Formula; Symmetry; Case; Theory; Computed smallest direct gap [eV]; measured
Mg3Zn5S4Se4; Pm; -0.75% uniaxial strain along [010]; GGA-PBEsol; 1.768; -
C5PbSi5Sn; P3; -; HSE06@PBE; 2.210; -
PtS2Se2Zr; P2/m; -; DFT-LDA; 0.472; -
alpha-GaLiO2; -; -; GW (G0W0 from PBE); 6.331; GaLiO2 (Pna21): band gap 5.2 eV